Computed values

Crystal & Functional & Result \\
\hline
epitaxial Ir strained to the in-plane lattice of Fe(100) & r2SCAN+rVV10 & biaxial misfit strain (positive if stretched) (against its own fcc (100)) 5.3 % \\
epitaxial Os strained to the in-plane lattice of Pt(111) & r2SCAN+rVV10 & biaxial misfit strain (positive if stretched) (against its own hcp (0001)) 1.7 % \\
epitaxial Zn strained to the in-plane lattice of Au(110) & r2SCAN+rVV10 & biaxial misfit strain (positive if stretched) (against fcc (110) at the same volume per atom) 6.6 % \\
epitaxial Rh strained to the in-plane lattice of Ni(100) & r2SCAN+rVV10 & biaxial misfit strain (positive if stretched) (against its own fcc (100)) -8.5 % \\